Simulation summary

r2SCAN gives intermetallic Mg<sub>2</sub>Ga<sub>2</sub>Sn [P4/mbm] a Ga quadrupolar coupling constant C<sub>Q</sub> (absolute value) of 14.6 MHz, a Ga NQR frequency ν<sub>NQR</sub> (highest line) of 7.33 MHz, a V<sub>zz</sub>(Sn) of -4.45 ×10²¹ V/m² and a (V<sub>xx</sub> − V<sub>yy</sub>)/V<sub>zz</sub> at the Sn site of 0.00. r2SCAN predicts that MgCuGa2 [Cmcm] has a Cu quadrupolar coupling constant C<sub>Q</sub> (absolute value) of 5.81 MHz, a Cu NQR frequency ν<sub>NQR</sub> (highest line) of 2.93 MHz, a V<sub>zz</sub>(Ga) of -3.11 ×10²¹ V/m², a (V<sub>xx</sub> − V<sub>yy</sub>)/V<sub>zz</sub> at the Ga site of 1, a Ga quadrupolar coupling constant C<sub>Q</sub> (absolute value) of 12.9 MHz and a Ga NQR frequency ν<sub>NQR</sub> (highest line) of 7.41 MHz. r2SCAN+rVV10 gives barium lanthanum nickel antimonide (BaLaNi<sub>2</sub>Sb<sub>2</sub>) [P-3m1] a La quadrupolar coupling constant C<sub>Q</sub> (absolute value) of 14.7 MHz, a La NQR frequency ν<sub>NQR</sub> (highest line) of 3.14 MHz, a V<sub>zz</sub>(Ni) of 1.86 ×10²¹ V/m², a (V<sub>xx</sub> − V<sub>yy</sub>)/V<sub>zz</sub> at the Ni site of 0.00, a Ni quadrupolar coupling constant C<sub>Q</sub> (absolute value) of 7.30 MHz and a Ni NQR frequency ν<sub>NQR</sub> (highest line) of 3.65 MHz. r2SCAN predicts that intermetallic PdAuGa<sub>4</sub> [I4<sub>1</sub>/amd] has a Ga quadrupolar coupling constant C<sub>Q</sub> (absolute value) of 8.90 MHz and a Ga NQR frequency ν<sub>NQR</sub> (highest line) of 5.06 MHz. r2SCAN predicts that calcium palladium arsenide (CaPd<sub>2</sub>As) [Pnma] has an As quadrupolar coupling constant C<sub>Q</sub> (absolute value) of 55.2 MHz and an As NQR frequency ν<sub>NQR</sub> (highest line) of 31.8 MHz. r2SCAN gives Mg2Pt6B [P4/mmm] a B quadrupolar coupling constant C<sub>Q</sub> (absolute value) of 0.160 MHz and a B NQR frequency ν<sub>NQR</sub> (highest line) of 0.080 MHz. r2SCAN gives intermetallic SrCu<sub>2</sub>Ga<sub>2</sub> [I4/mmm] a Cu quadrupolar coupling constant C<sub>Q</sub> (absolute value) of 5.98 MHz, a Cu NQR frequency ν<sub>NQR</sub> (highest line) of 2.99 MHz, a V<sub>zz</sub>(Ga) of -3.37 ×10²¹ V/m², a (V<sub>xx</sub> − V<sub>yy</sub>)/V<sub>zz</sub> at the Ga site of 0.00, a Ga quadrupolar coupling constant C<sub>Q</sub> (absolute value) of 13.9 MHz and a Ga NQR frequency ν<sub>NQR</sub> (highest line) of 6.96 MHz. r2SCAN+rVV10 predicts that MgBr<sub>2</sub>·9H<sub>2</sub>O [C2/c] has a Br quadrupolar coupling constant C<sub>Q</sub> (absolute value) of 35.2 MHz and a Br NQR frequency ν<sub>NQR</sub> (highest line) of 18.3 MHz. r2SCAN predicts that NbPd6Ga [P4/mmm] has a Ga quadrupolar coupling constant C<sub>Q</sub> (absolute value) of 1.14 MHz and a Ga NQR frequency ν<sub>NQR</sub> (highest line) of 0.571 MHz. r2SCAN gives lithium strontium technetium hydride (LiSr<sub>2</sub>TcH<sub>6</sub>) [P-3m1] a Sr quadrupolar coupling constant C<sub>Q</sub> (absolute value) of 69.7 MHz, a Sr NQR frequency ν<sub>NQR</sub> (highest line) of 11.6 MHz, a V<sub>zz</sub>(Tc) of 0.46 ×10²¹ V/m², a (V<sub>xx</sub> − V<sub>yy</sub>)/V<sub>zz</sub> at the Tc site of 0.00, a Tc quadrupolar coupling constant C<sub>Q</sub> (absolute value) of 1.45 MHz and a Tc NQR frequency ν<sub>NQR</sub> (highest line) of 0.241 MHz. r2SCAN+rVV10 predicts that cesium nickel uranium sulfide (CsNiUS<sub>3</sub>) [Cmcm] has a Ni quadrupolar coupling constant C<sub>Q</sub> (absolute value) of 19.2 MHz and a Ni NQR frequency ν<sub>NQR</sub> (highest line) of 10.0 MHz. r2SCAN predicts that intermetallic Ba<sub>2</sub>MgAg<sub>3</sub>Al<sub>4</sub> [P-4m2] has a Mg quadrupolar coupling constant C<sub>Q</sub> (absolute value) of 2.67 MHz and a Mg NQR frequency ν<sub>NQR</sub> (highest line) of 0.801 MHz. r2SCAN gives barium bismuth fluoride (BaBiF<sub>6</sub>) [R-3m] a Bi quadrupolar coupling constant C<sub>Q</sub> (absolute value) of 158 MHz, a Bi NQR frequency ν<sub>NQR</sub> (highest line) of 26.3 MHz, a V<sub>zz</sub>(F) of 11.2 ×10²¹ V/m² and a (V<sub>xx</sub> − V<sub>yy</sub>)/V<sub>zz</sub> at the F site of 0.32. r2SCAN+U gives cesium copper iridium oxide (Cs<sub>2</sub>Cu<sub>2</sub>IrO<sub>6</sub>) [R-3m] a Cu quadrupolar coupling constant C<sub>Q</sub> (absolute value) of 22.6 MHz, a Cu NQR frequency ν<sub>NQR</sub> (highest line) of 11.3 MHz, a V<sub>zz</sub>(O) of 7.14 ×10²¹ V/m², a (V<sub>xx</sub> − V<sub>yy</sub>)/V<sub>zz</sub> at the O site of 0.16, an O quadrupolar coupling constant C<sub>Q</sub> (absolute value) of 4.42 MHz and an O NQR frequency ν<sub>NQR</sub> (highest line) of 1.32 MHz. r2SCAN predicts that yttrium zinc germanide (Y<sub>2</sub>ZnGe) [P2<sub>1</sub>/m] has a Ge quadrupolar coupling constant C<sub>Q</sub> (absolute value) of 9.10 MHz and a Ge NQR frequency ν<sub>NQR</sub> (highest line) of 1.52 MHz. r2SCAN predicts that gold indium bismuth antimonide (Au<sub>4</sub>InBiSb<sub>2</sub>) [I4/mmm] has a Bi quadrupolar coupling constant C<sub>Q</sub> (absolute value) of 182 MHz and a Bi NQR frequency ν<sub>NQR</sub> (highest line) of 30.4 MHz.